compound & symmetry & functional & remark & result \\
\hline
K2PdSe2 & Immm & hybrid DFT (HSE06) & - & calculated lowest direct band-gap energy E_dir 2.344 eV \\
HfVBr6 & P-31m & HSE06+D3(BJ) & - & calculated energy gap 2.75 eV \\
Mg3Y2Hf & P4/mmm & MACE-MPA-0 (machine-learned potential) & without LO-TO splitting & highest phonon wavenumber at q = 0 (without LO–TO splitting) 244 1/cm \\
TiCoSi & P63mc & PET-OMat-S (machine-learned potential) & - & cell volume per atom 13.3 A^3/atom \\